Simulation summary

Calculations on the CoSi2(111) slab with one Al atom substituted at the Co site 3.8 Å below its Si-terminated surface with rev-vdW-DF2 (remark: this method missed its lab check on pure metals; the thin clean slab is slightly more stable with its upper planes slid) yield a substitution energy ΔE_sub (Al source: solid Al, Co sink: bulk ferromagnetic Co) of 2.41 eV.
Calculations on the (121) TB in C54 TiSi2 (with a the shortest axis and c the longest) with r²SCAN yield a smallest distance between two Si atoms of 2.34 angstrom, a d_min(Si-Ti) of 2.43 angstrom and a smallest distance between two Ti atoms of 2.94 angstrom.
Calculations on the 13 O atoms (those within 4 Å of the defect) at an O vacancy (charge +2; the missing O was bonded to 4 In; nearest metals In at 2.1 Å, In at 2.2 Å, In at 2.4 Å, In at 2.8 Å and In at 3.6 Å) in amorphous In-Zn-O with In:Zn = 5:1 with r²SCAN (remark: not checked against measurements; a learned potential made the glass; without the cell's charged background, about 0.2 eV higher per unit of positive charge) yield an average initial-state O 1s core-level binding energy shift relative to the same atoms in the defect-free structure of 0.02 eV.
Calculations on Heusler Ag2InLi in Fm-3m ((001) top surface, current along [110], single crystal with fully diffuse surfaces) with r2SCAN + a Boltzmann size-effect model (remark: not checked against measurements; its bulk resistivity comes from a calculation that missed its lab check) yield a resistivity at 295 K for a film thickness of 5 nm of 17.8 μΩ-cm, a resistivity at 295 K for a film thickness of 10 nm of 12.8 μΩ-cm and a resistivity at 295 K for a film thickness of 20 nm of 10.0 μΩ-cm.
Calculations on LaNi9Si2 in I41/amd (r2SCAN structure) with LAK yield a ρ₀λ product along a (constant mean free path approximation) of 28.3 ×10⁻¹⁶ Ω m², a c-axis ρ₀λ figure of merit in the constant-mean-free-path approximation of 12.2 ×10⁻¹⁶ Ω m² and a ratio λ/⟨σ⟩ of mean free path to direction-averaged conductivity (constant λ) of 19.7 ×10⁻¹⁶ Ω m².
Calculations on wurtzite AlN with Ca on 8.33% of the cation sites and V on 4.17% of the cation sites (stress-free, one quasi-random Al42Ca4V2N48 cell) with HSE06 on r2SCAN+rVV10 geometries (remark: this method missed its lab check) yield a theoretical bandgap (counting any defect levels) of 2.4 eV.
With PBEsol, we obtain for the band of the skeletal bend at Hf bonded to seven O (mixed with the Mo-C stretch of C bonded to Mo and O; one mode per cell) at the reacting site after the step Mo(CO)6 → Mo(CO)5* + CO on OH-covered monoclinic HfO2(-111) (2.3 terminal OH nm⁻², 2.3 bridging OH nm⁻²) (1.3 nm² cell) (remark: such values missed their lab check in r2SCAN+rVV10; the product may have lower forms) a ν̃_harm of 466 1/cm.
Calculations on Pca2_1 Hf0.5Zr0.5O2:(La,Ga) with 3.12% La and 3.12% Ga on the cation sublattice and 1.56% charge-compensating V_O on the O sublattice (stress-free, one quasi-random Hf15Zr15LaGaO63 cell, uniform polarization reversal through the tetragonal structure) with HSE06 on r2SCAN+rVV10 geometries (remark: the tetragonal structure is distorted) yield a theoretical bandgap (at the transition state) of 5.4 eV.
With ωB97M-V//ωB97X-D3(BJ), we obtain for gaseous AlMe2(NEt2) (name: (diethylamido)dimethylaluminium) a vertical IP of 7.97 eV.
Calculations on Pd5InAs in P4/mmm (r2SCAN structure) with HSE06 yield a Sharvin conductance per unit area through the (001) plane of 0.250 ×10¹⁵ S/m², a Sharvin conductance per unit area through the (100) plane of 0.197 ×10¹⁵ S/m², a Sharvin conductance per unit area through the (110) plane of 0.208 ×10¹⁵ S/m², a Sharvin conductance per unit area through the (101) plane of 0.212 ×10¹⁵ S/m² and a Sharvin conductance per unit area through the (111) plane of 0.208 ×10¹⁵ S/m².
Calculations on COS on Si(100)-(2×1) with each dimer atom capped by a single H (coverage 0.85 per nm², reacted: its S on 1 Si, its C on 1 Si, inserted into a surface bond, and in the surface 1 Si-Si bond opened) with r2SCAN+rVV10 (remark: not checked against measurements; other products may be lower) yield a reactive adsorption energy from the gas (negative if exothermic) of -0.33 eV.
Calculations on the gas-phase dissociative ionization e⁻ + Ni(OAc) → Ni⁺ + OAc + 2 e⁻ with CCSD(T)//ωB97X-D3(BJ) (remark: not checked against measurements) yield a thermochemical threshold Eth(0 K) of 11.87 eV.